| crystal | system | method | shortest H–Mo bond length between adsorbate and surface [Å] |
|---|---|---|---|
| H adatom on Mo(321) already carrying 3.6 N(CH3)2 species/nm² | 1.11 nm² cell | rev-vdW-DF2 | 1.88 |